Computed values

one Ru atom on free-standing monolayer 1H-MoS2 with two neighbouring S vacancies in the upper face
functional: RPBE on r²SCAN+rVV10 geometries
remark: not checked against measurements; from below, a trap on the path costs more to leave
energy barrier for penetration through the sheet from above, measured from the landing site: 2.85 eV
E_a for penetration of the sheet from below, from the landing site: 1.04 eV

lone Ir atom on a substrate-free pristine 1H-WS2 single layer
functional: RPBE on r²SCAN+rVV10 geometries
remark: not checked against measurements
E_b for penetration through the sheet, from the landing site: 4.22 eV

single Ir atom on freestanding 1T-PtS2 monolayer with two S vacancies at nearest sites on opposite faces
functional: rev-vdW-DF2 on r²SCAN+rVV10 geometries
remark: not checked against measurements; the empty opening is metastable; a trap on the path costs more to leave; leaving the opening costs more
E_b for penetration through the sheet, from the landing site: 1.42 eV

Ag adatom on freestanding 1H-MoS2 (monolayer) with one Mo atom substituted by Re
functional: r²SCAN+rVV10
remark: not checked against measurements
E_b for penetration through the sheet, from the landing site: 5.30 eV